Simulation summary

Compound	Space group	Case	Functional	Remark	Result
NpOSe	P4/nmm	(100) surface, 3.8 Å film	PBEsol+U	-	net spin moment 1.00 μB/atom
GeBi2Te4	R-3m	lutetium-on-bismuth substitution, 1 of 8 replaced	rVV10	-	a 4.421 Å; unit-cell parameter c 41.97 Å; mean dopant-site bond length (CN = 6) 3.086 Å; ΔV_atom/V_atom -0.359 %
HfSbTe	C2/m	neutral antimony vacancy, 30-atom simulation cell, with respect to the elemental phases	DFT-HSE06	doubtful: it includes the strain energy of another functional's geometry	defect formation energy 1.58 eV
Hf4Ru5Sn	P4/mmm	(110) face, 9.1 Å thick	DFT-HSE06	-	theoretical band gap 0.00 eV
K2OsBr6	Fm-3m	neutral H interstitial, 36-atom cell, from the pure elements	PET-OMat-S (machine-learned potential)	doubtful: the cell's symmetry or starting geometry may have kept it from a lower structure	defect formation energy 2.31 eV
Ni5O8	R-3m	-	DFT-PBEsol	doubtful: the run may have ended in a false, metastable or unconverged electronic or spin state	spin polarization near E_F -2.56 %
Ba4GaTaO8	Cmmm	arsenic-on-oxygen substitution (next to 1 Ga and 1 Ta), 1 of 24 replaced	DFT-r2SCAN	-	net spin magnetic moment per cell 1 μB; maximum spin magnetic moment on a single atom 0.360 μB
ZrRhSb	F-43m	-	DFT-PBEsol	-	bulk modulus 152 GPa